* clean NiAl(110) surface, surface Ni atom (bonded to 6 Al and 4 Ni, and to Cl of the adsorbate; 0.1 Å below the adsorbate-free surface's top heavy atom; one of 2 alike) beside adsorbed atomic Cl, coverage 1.08 per nm²: PBEsol ΔSCF on r2SCAN+rVV10 geometries (remark: its lab check passed, but had no case like this) Ni 2p3/2 binding energy (referenced to the Fermi level, calibrated to one measured line) 852.43 eV, Ni 2p3/2 binding energy shift relative to the substrate peak -0.44 eV
* bare, unpassivated NiSi(010) (space group No. 62, Pnma setting, b shortest), surface Ni atom (bonded to 4 Si, and to F of the adsorbate; 0.1 Å above the adsorbate-free surface's top heavy atom) beside intact adsorbed MoF6, coverage 0.89 per nm²: r2SCAN ΔSCF on r2SCAN+rVV10 geometries (remark: its lab check passed, but had no case like this; the thin slab distorts; the surface is metastable, as it has a lower form; partly dissociated, with a bond stretched by over 18%; its calibration, in a metal, may not carry over; at best metastable, as a reacted form is lower) Ni 2p3/2 binding energy (referenced to the Fermi level, calibrated to one measured line) 852.76 eV